First-principles data

crystal	space group	theory	bulk modulus [GPa]
trigonal Fe₂Pd₇	No. 162	DFT (r2SCAN)	179
trigonal Ti₁₅O₁₄N₇	No. 147	DFT (r2SCAN)	138
orthorhombic Ta₄W₅Re₃C₈N₄	No. 44	DFT (r2SCAN)	395
orthorhombic La₂Ag₂Sn₃	No. 63	DFT (r2SCAN)	69